Formula & Space group & System & Theory & Remark & Result \\
\hline
CoFe$_{7}$ & Cmmm & - & PBE & - & V/N 11.5 A^3/atom \\
SnHf$_{2}$SiO$_{8}$ & I$\bar{4}$m2 & (001) in-plane biaxial strain of -1.5% & PBE & without LO-TO splitting & highest Γ-point phonon frequency 930 cm-1 \\
ZrSnS$_{4}$ & P3m1 & - & PBE+D3(BJ) & - & mass per unit volume 4.186 g/cm^3; mean NN distance 2.569 Å; a-axis lattice constant 3.652 Å; lattice parameter c 23.23 Å; Zr-site bond length averaged over the 6 nearest neighbours 2.560 Å \\
PbSi$_{7}$C$_{8}$ & P3m1 & P = 10 GPa & PBEsol & - & volumetric strain -4.465 % \\
LiInS & P4/mmm & - & MACE-MPA-0 (machine-learned potential) & - & Voigt–Reuss–Hill shear modulus 9.31 GPa; Young's modulus E in the Hill approximation 24.97 GPa; c$_{11}$ 43.52 GPa; c$_{12}$ 18.83 GPa; c$_{13}$ 3.54 GPa; c$_{33}$ 104.3 GPa \\
NbTaP$_{4}$ & Cm & uniaxially strained by +1.5% along [100] & HSE06 & - & computed bandgap 0.00 eV \\
ZnCdS$_{2}$ & P3m1 & (0001) in-plane biaxial strain of +2% & WC & - & strain energy per atom 5.634 meV/atom; mean in-plane stress (negative in compression) 2.161 GPa \\
CaCl$_{2}$ (calcium chloride) & Fm$\bar{3}$m & - & PBE & - & minimum optical phonon frequency ω$_{min}$ at the Γ point (imaginary modes negative) 141.6 cm-1; ⟨ε$_{∞}$⟩ 3.084 \\